Computed values

Crystal & Space group & System & Method & Remark & Result \\
\hline
NF3(ads) on clean Al(111) & - & 0.91 intact molecules per nm² & r2SCAN+rVV10 & at best metastable, as a reacted form is lower in r2SCAN+rVV10; some Bader basins are ill defined & q_ads (Bader, net) -0.04 e \\
MgCl2(10-14) surface & - & ligand transfer Cl* + Hdmae → dmae* + HCl (dmae = 2-dimethylaminoethoxide), which hands dmae to a top Mg atom (originally bonded to 5 Cl), 1.56 nm² slab cell & rev-vdW-DF2//r2SCAN+rVV10 & r2SCAN+rVV10 missed its lab check on barriers; a lower path may exist & E(TS) − E(adsorbed state) 1.19 eV; transition-state energy relative to the separated reactants -0.14 eV; reverse reaction barrier with the products still adsorbed 0.52 eV \\
O vacancy near an interface of the HfO2/SiO2/Si(001) stack & - & 4.6 Å deep in a-HfO2, measured from interface 3, the 2nd SiO2/HfO2 interface, 3-fold Hf-coordinated site & HSE06 & one site in one model; one charge is only metastable; includes a wider rearrangement of the stack; not converged with the cell's size; a lower structure may be missing; this method missed its lab check; includes rebonding & ΔQ between the relaxed geometries of charge states +2 and +1 38.5 amu^½ Å \\
HfSiO4 & I41/amd & Cu on Hf's site, charge 0, spin 3/2, about Cs symmetry, nucleus: Cu with 6 O at 1.98 to 2.18 Å, part of the defect and with the most spin & PBEsol on HSE06 geometries & transition-metal guests' couplings missed their lab check; a lower, rearranged state exists; the ground state is unsure; the orbital term is left out, and may be large & ⁶³Cu anisotropic hyperfine constant b (A∥ = a + 2b) 7.73 MHz \\